Ta4FeP (P4/mcc) | r2SCAN | lattice constant a: 6.077 Å | lattice constant c: 5.064 Å [experiment: a = 6.101, c = 5.006 Å (Nb4CoSi type, X-ray diffraction)]